First-principles data

Compound	Symmetry	Method	Result
CsRb2NbTe4	I-42m	r2SCAN+rVV10 shifted to the HSE06 gap	calculated absorption onset energy minus bandgap 0.05 eV; photon energy at which the direct absorption coefficient reaches 10 μm⁻¹ 2.24 eV; direct optical absorption coefficient α at λ = 589 nm 7.5 per μm; maximum theoretical PV efficiency for a 0.5-micrometer-thick absorber (direct absorption only) 26.5 %
Ba2RhIrGe2	P-4m2	r2SCAN+rVV10	Ba 5d projected DOS at the Fermi level (states/eV per Ba atom) 0.64; Rh 4d projected DOS at the Fermi level (states/eV per Rh atom) 0.23; Ir 5d projected DOS at the Fermi level (states/eV per Ir atom) 0.26; Ge 4s projected DOS at the Fermi level (states/eV per Ge atom) 0.027; Ge 4p projected DOS at the Fermi level (states/eV per Ge atom) 0.19
Zr3Au2Al	P4/mmm	r2SCAN meta-GGA	electronic density of states at the Fermi level N(EF) 0.76 per eV per atom
K2SrSn4	C2/c	r2SCAN meta-GGA	shortest Sn–Sn distance 2.91 Å; shortest K–Sn bond length 3.45 Å; shortest Sr–Sn bond length 3.62 Å
Ca3Cu6Sn5	Immm	r2SCAN meta-GGA	unscreened free-carrier plasma energy ħω_p 4.05 eV; lowest of the three principal unscreened plasma energies 3.38 eV; lowest plasmon energy ħω_pl 13.07 eV; plasmonic quality factor −ε1/ε2 at 633 nm 0.25; solar absorptance of an opaque sample 41 %; visible light transmission (VLT) through a 10 nm film 26 %
MgAg7In4	P-1	r2SCAN meta-GGA	electronic density of states at the Fermi level N(EF) 0.23 per eV per atom
La2FeGe2	C2/m	r2SCAN meta-GGA	resistivity × MFP, worst axis 164 ×10⁻¹⁶ Ω m²
CsNaIn2I4	P2/m	r2SCAN+rVV10	magnitude of the Na quadrupole coupling constant 0.364 MHz; highest Na NQR frequency 0.195 MHz